{"compound": "Sn2Ge5C", "space_group": "Cmm2", "system": "+1.6% biaxial strain in the (100) plane", "method": "HSE06", "calculated electronic band gap [eV]": 0.00}
{"compound": "YHfInAl", "space_group": "P4mm", "method": "MS-B86bl", "formation energy [eV per atom]": -0.35}
{"compound": "Mg3HgZn4S8", "space_group": "P3m1, trigonal", "method": "r²SCAN", "crystallographic density Dx [g/cm3]": 3.821, "average nearest-neighbour interatomic distance [angstrom]": 2.375, "a-axis length [angstrom]": 3.925, "unit cell dimension c [angstrom]": 25.78, "average distance from the S site to its 4 nearest neighbors [angstrom]": 2.410}
{"compound": "Ba2Sr2Ag4SbAs3", "space_group": "Cm, monoclinic", "method": "GGA-PBEsol", "remark": "doubtful: it relaxed to a cell whose proportions differ from the given one's by over 8%", "density of states within about 0.4 eV of the Fermi energy [states/eV per atom]": 0.118, "ΔH_mix relative to BaSrAg2Sb2 (P-3m1) and BaSrAg2As2 (P-3m1) [meV atom⁻¹]": 8.567}
{"compound": "LaYV2O8", "space_group": "I-4", "system": "-3% biaxial strain in the (100) plane, other dimensions held", "method": "GGA-PBEsol", "remark": "without LO-TO splitting", "maximum zone-center phonon frequency (no LO-TO splitting) [cm^-1]": 866}
{"compound": "RbKAg2Se2", "space_group": "P4mm, tetragonal", "method": "r²SCAN", "electron band mass [m_e]": 0.18}
{"compound": "MgGe3S2Se2", "space_group": "R-3m, rhombohedral", "method": "MACE-MPA-0 (machine-learned potential)", "cell volume per atom [Å3/atom]": 21.2}
{"compound": "Rb2KIrBr6", "space_group": "Fm-3m", "method": "GGA-PBEsol", "orientationally averaged electronic relative permittivity εr,∞": 3.443, "orientationally averaged refractive index in the long-wavelength limit": 1.856, "extraordinary minus ordinary refractive index": 0.000}
{"compound": "Ni5Sn", "space_group": "Cmmm", "method": "HSE06", "remark": "doubtful: the cells may be in different spin or electronic states, so their differences needn't come from the stated change", "cell volume per atom [Å3/atom]": 11.8}
{"compound": "CoNiHg2", "space_group": "P4/mmm, tetragonal", "method": "TM", "remark": "not the ground state", "density of states within about 0.2 eV of the Fermi energy [states/eV per atom]": 0.493, "avg. Fermi velocity vF [10⁵ m/s]": 5.361, "spin polarisation near the Fermi level [%]": -5.22, "largest single-site spin moment (m_max) [μB]": 1.597}
{"compound": "MgCdSc8Zr2", "space_group": "I4/mmm, tetragonal", "system": "+1.6% biaxial strain in the (110) plane", "method": "r²SCAN", "remark": "without LO-TO splitting", "maximum zone-center phonon frequency (no LO-TO splitting) [cm^-1]": 257}
{"compound": "NbPdSi", "space_group": "I4mm, tetragonal", "method": "r²SCAN+SOC", "cell volume per atom [Å3/atom]": 14.9}
{"compound": "AgSnF6", "space_group": "P-1", "system": "+1.5% biaxial strain in the (001) plane", "method": "GGA-PBEsol", "lowest zone-centre optic mode frequency (negative when imaginary) [cm^-1]": 62.50}
{"compound": "MgCd3S4", "space_group": "P3m1, trigonal", "method": "HSE06", "calculated electronic band gap [eV]": 2.52}
{"compound": "PtNi4", "space_group": "I4/m", "system": "-3% uniaxial strain along [110]", "method": "HSE06", "net magnetization [Bohr magnetons per atom]": 0.79}
{"compound": "MgCdZn2Te4", "space_group": "P-42m, tetragonal", "method": "GGA-PBEsol", "reciprocal of the direction-averaged inverse hole effective mass [m_e]": 0.232, "arithmetic mean of the Voigt and Reuss shear moduli [GPa]": 17.08, "E_Hill [GPa]": 45.35, "stiffness matrix element C11 [GPa]": 57.03, "stiffness matrix element C12 [GPa]": 36.16}
{"compound": "MgZnO2", "space_group": "R3m, rhombohedral", "system": "+2% biaxial strain in the (0001) plane", "method": "PET-MAD-S 1.6 (machine-learned potential)", "orientation-averaged phonon thermal conductivity at 300 K [W m⁻¹ K⁻¹]": 37.42, "in-plane (⊥ c) lattice thermal conductivity at 300 K [W m⁻¹ K⁻¹]": 42.66, "c-axis lattice thermal conductivity at 300 K [W m⁻¹ K⁻¹]": 26.93, "mean phonon thermal conductivity κph at 300 K, excluding phonon-isotope scattering [W m⁻¹ K⁻¹]": 40.34}
{"compound": "TeSe3O", "space_group": "P1, triclinic", "system": "-1% biaxial strain in the (010) plane", "method": "r²SCAN", "lowest zone-centre optic mode frequency (negative when imaginary) [cm^-1]": 35.83}
{"compound": "Mg3Rh2Au", "space_group": "Cmmm, orthorhombic", "method": "AM05", "formation energy [eV per atom]": -0.48}
{"compound": "Mn5S2Te3", "space_group": "R3m, rhombohedral", "system": "on the lattice of Zn5S2Te3", "method": "r²SCAN", "net magnetization [Bohr magnetons per atom]": 2.47}
{"compound": "BeCd3Te4", "space_group": "Pmm2", "method": "PET-MAD-S 1.6 (machine-learned potential)", "orientation-averaged phonon thermal conductivity at 300 K [W m⁻¹ K⁻¹]": 4.354, "mean phonon thermal conductivity κph at 300 K, excluding phonon-isotope scattering [W m⁻¹ K⁻¹]": 4.434}
{"compound": "Mg3PdAl3Ge2", "space_group": "P-62m", "method": "HSE06", "calculated electronic band gap [eV]": 0.00}
{"compound": "WPt3", "space_group": "Pm-3m, cubic", "system": "on the lattice of WNi3", "method": "MACE-MPA-0 (machine-learned potential)", "remark": "without LO-TO splitting", "maximum zone-center phonon frequency (no LO-TO splitting) [cm^-1]": 289}
{"compound": "Cs4K2Rb2SeS3", "space_group": "Fmm2", "method": "GGA-PBEsol", "cell volume per atom [Å3/atom]": 40.5}